Computed values

TaVRuAl (F-43m); PET-OMat-S (machine-learned potential); G_Hill: 94.68 GPa; polycrystalline Young's modulus (Hill): 244.0 GPa; second-order elastic constant C11: 293.8 GPa; second-order elastic constant C12: 141.3 GPa; second-order elastic constant C44: 109.4 GPa; ν_VRH: 0.288
cadmium polonide(110) surface (F-43m), 11.8 Å thin film; r2SCAN+D3(BJ) (remark: doubtful: it includes the strain energy of another functional's geometry); specific surface energy: 0.31 J/m2
Cs₂NaTiBr₆, (110) slab, ca. 8 Å thick, outermost bromine exchanged for iodine; DFT-PBEsol; total magnetic moment per atom: 0.10 μ_B/atom
Au5Ag2 (P-1), neutral Au vacancy (next to 3 Ag and 9 Au), 28-atom cell; GAM; density of states within about 0.4 eV of the Fermi energy: 0.265 states/eV per atom